Task: estimate the r2SCAN meta-GGA result for an O atom (bonded to 3 In and 1 Ga; to 3 In without the defect; 2.45 Å from the defect) at an O vacancy (charge +2; the missing O was bonded to 1 In, 1 Ga and 1 Zn; nearest metals Ga at 2.1 Å, In at 2.5 Å, Zn at 2.5 Å, In at 3.3 Å and Ga at 3.4 Å) in low-density amorphous InGaZnO4 (4.75 g/cm³) (remark: not checked against measurements; a learned potential made the glass; without the cell's charged background, about 0.2 eV higher per unit of positive charge; with the core hole its sign may differ).
Answer: O 1s binding energy shift in the initial-state approximation, relative to the O mean in the pristine film 0.44 eV and O 1s binding energy shift without final-state effects, relative to the same atom in the absence of the defect 0.74 eV